Simulation summary

PBEsol ΔSCF on r²SCAN+rVV10 geometries run on (101) surface of α-cristobalite SiO2 with a single-silanol density of 4.9 nm⁻², surface O atom (bonded to Si, and to Y of the adsorbate; accepting an H bond from O; 0.3 Å below the adsorbate-free surface's top heavy atom) beside the adsorbed product of the step O-H* + Y(MeCp)3 → O-Y(MeCp)2* + MeCpH, adsorbate coverage of 0.61 per nm² (remark: its lab check passed, but had no case like this; the product may have lower forms) finished: O 1s BE (vs. E_vac of the adsorbate-free surface, one-point calibration to experiment) = 535.83 eV, oxygen 1s core-electron binding energy shift (ΔCEBE) from the same level in the substrate = -2.11 eV
PBEsol ΔSCF on r²SCAN+rVV10 geometries run on bare monoclinic HfO2(-111), surface O atom (bonded to 2 Hf, and to C of the adsorbate; 0.1 Å above the adsorbate-free surface's top heavy atom) beside intact adsorbed hexafluorobutadiene, coverage 0.76 per nm² (remark: its lab check passed, but had no case like this; at best metastable, as a reacted form is lower) finished: O 1s BE (vs. E_vac of the adsorbate-free surface, one-point calibration to experiment) = 537.59 eV, oxygen 1s core-electron binding energy shift (ΔCEBE) from the same level in the substrate = 1.94 eV